crystal & symmetry & case & method & remark & result \\
\hline
Zr$_{4}$CN$_{3}$ & P$\bar{3}$m1 & - & DFT-r2SCAN & - & volume 12.3 Å³ per atom \\
MgHg2STe2 & P1 & - & DFT-HSE06 & - & volume 31.2 Å³ per atom \\
Pd$_{6}$Sc$_{3}$In$_{2}$Y & Immm & - & optPBE-vdW & - & volume 18.7 Å³ per atom \\
PbSn4Se5 & C2/m & (100) surface, 18.3 Å film & DFT (LDA) & doubtful: it includes the strain energy of another functional's geometry & surface energy 0.51 J/m² \\